Simulation summary

formula	symmetry	system	theory	remark	result	observed
Co$_{2}$ZnGe$_{2}$	#164	-	TM	-	volume 13 Å³/atom	-
Al$_{3}$P$_{2}$As	#21	at 4.5 GPa	rSCAN	-	calculated VBM–CBM gap 1.6 eV	-
wurtzite ZnS	P63mc	-	DFT-HSE06	-	calculated VBM–CBM gap 3.5 eV	band gap 3.91 eV (2H, 2 K, gap at Gamma)
Sr$_{4}$N$_{2}$Se	#63	-	DFT-r2SCAN	-	calculated density 4.502 g cm⁻³; average nearest-neighbor distance 2.650 angstrom; length of lattice vector a 3.989 angstrom; unit cell dimension b 13.08 angstrom; cell parameter along the c axis 12.94 angstrom; mean distance between the Sr site and its first-shell neighbors 2.671 angstrom	-
Ca$_{4}$Pt	#221	-	DFT-r2SCAN	-	DOS within ~0.2 eV of E$_{F}$ 0.634 states/eV per atom	-
NaGeCl$_{3}$	#161	-	DFT-PBEsol	-	volume 27 Å³/atom	-
K$_{2}$YO$_{6}$I	#225	+2% biaxial strain in the (001) plane	DFT-r2SCAN	-	softest optical mode frequency at q = 0 (negative if unstable) 106.5 1/cm	-
BaCaIr$_{2}$N$_{2}$	#115	-	r²SCAN+SOC	-	volume 19 Å³/atom	-
Ti2CoAl3	R-3m	-	DFT-HSE06	-	DOS within ~0.2 eV of E$_{F}$ 0.524 states/eV per atom	-
cubic CdO2	Pa-3	-2.4% biaxial strain in the (110) plane	DFT-PBEsol	without LO-TO splitting	highest phonon wavenumber at q = 0 (without LO–TO splitting) 872 1/cm	-
LaPtCu$_{4}$	#187	-	TM	-	DOS within ~0.2 eV of E$_{F}$ 0.475 states/eV per atom	-
Al$_{2}$InGa$_{2}$As$_{5}$	#8	-2.4% biaxial strain in the (010) plane	TPSS	-	calculated VBM–CBM gap 0.9 eV	-
MgZnSn$_{2}$Se$_{3}$Te	#8	-	MACE-MPA-0 (machine-learned potential)	-	formation enthalpy -0.6 eV per atom	-
disodium diselenide	#71	-	mBEEF	doubtful: it includes the strain energy of another functional's geometry	formation enthalpy -0.9 eV per atom	NaSe (P-62m): formation enthalpy -194.2 kJ/mol
AuInSn	#216	-	DFT-r2SCAN	-	electron-phonon resistivity at 300 K 12 μΩ cm	-
Li$_{6}$PN	#164	2 + 2 superlattice	DFT-PBEsol	-	volume 12 Å³/atom	-